First-principles data

When Au on Si's site in beta-Si3N4 (P63/m) (charge -1, atom: N with 2 Si at 1.67 to 1.69 Å and 1 Au at 1.97 Å, 2.0 Å from the defect) is calculated with r2SCAN ΔSCF (remark: such values missed their lab check; the ground state's spin is unsure), the core-level N 1s binding-energy shift (relative to the same site in the perfect crystal) is -1.19 eV, the core-level N 1s binding-energy shift (relative to the mean over N's sites in the perfect crystal) is -1.49 eV, the initial-state part of the N 1s shift (relative to the same site in the perfect crystal) is -0.49 eV and the final-state (screening) part of the N 1s shift (relative to the same site in the perfect crystal) is -0.70 eV.
When an N atom (in a molecule with no bond to the surface; bonded to 2 C; accepting an H bond from O) of intact adsorbed 1,2,4-triazole on SiO₂ (amorphous, 4.1 surface OH per nm²) (coverage 0.69 per nm²) is calculated with r2SCAN ΔSCF on r2SCAN+rVV10 geometries (remark: not checked against measurements; one small patch, and a learned potential made the glass; the surface is metastable, as it has a lower form), the core-level N 1s binding-energy shift (relative to N bonded to 2 C in gaseous triazole) is 0.32 eV, the initial-state part of the N 1s shift (relative to N bonded to 2 C in gaseous triazole) is 1.24 eV and the final-state (screening) part of the N 1s shift (relative to N bonded to 2 C in gaseous triazole) is -0.92 eV.
When an N atom (in C6H16N, which has no bond to the surface; bonded to H and 3 C) of reacted NEt3 (turned into C6H16N (with H from the slab, with no bond to the surface)) on Ru(0001), with a full layer of H in fcc hollows (coverage 0.99 per nm²) is calculated with RPBE ΔSCF on r2SCAN+rVV10 geometries (remark: not checked against measurements; other products may be lower; the hole is probably overscreened in this small cell; a charge-transfer final state, so the main line may lie higher), the core-level N 1s binding-energy shift (relative to N bonded to 3 C in gaseous NEt3, after adding the adsorbate-free surface's work function) is 3.51 eV.
When Ga-site Zn in wurtzite GaN (charge -1, atom: N with 3 Ga at 1.91 to 1.92 Å and 1 Zn at 2.02 Å, 2.0 Å from the defect) is calculated with PBEsol ΔSCF on r2SCAN geometries (remark: such values missed their lab check), the core-level N 1s binding-energy shift (relative to the perfect crystal) is -0.83 eV.
When an N atom (in C6H16HfN2; bonded to 2 C and Hf) of the adsorbed product of the step O-H* + O-Hf(NEtMe)3* → (O)2Hf(NEtMe)2* + HNEtMe (earlier: Hf(NEtMe)4 binds at O-H and loses NEtMe as HNEtMe) on monoclinic HfO₂(001) hydroxylated to 7.6 bridged OH groups/nm² (coverage 0.95 per nm²) is calculated with r2SCAN ΔSCF on r2SCAN+rVV10 geometries (remark: not checked against measurements; the product may have lower forms), the core-level N 1s binding-energy shift (relative to N bonded to 2 C and Hf in gaseous Hf(NEtMe)4) is -0.11 eV, the initial-state part of the N 1s shift (relative to N bonded to 2 C and Hf in gaseous Hf(NEtMe)4) is 0.62 eV and the final-state (screening) part of the N 1s shift (relative to N bonded to 2 C and Hf in gaseous Hf(NEtMe)4) is -0.73 eV.
We ran PBEsol ΔSCF on r2SCAN+rVV10 geometries on an N atom (bonded to 2 C and Si, and to Al of the surface) of intact adsorbed SiH(NMe2)3 on Al₂O₃ (amorphous, 7.2 surface OH per nm²) (coverage 0.90 per nm²) (remark: not checked against measurements; one small patch, and a learned potential made the glass; the surface is metastable, as it has a lower form) and found that its core-level N 1s binding-energy shift (relative to N bonded to 2 C and Si in gaseous SiH(NMe2)3) is 1.11 eV.
We ran HSE06 ΔSCF on r2SCAN geometries on the H–H complex (Hᵢ–Hᵢ) in sinoite (N₂OSi₂) (charge 0, atom: N with 3 Si at 1.71 to 1.72 Å, 4.5 Å from the defect) (remark: such values missed their lab check) and found that its core-level N 1s binding-energy shift (relative to the perfect crystal) is -0.07 eV.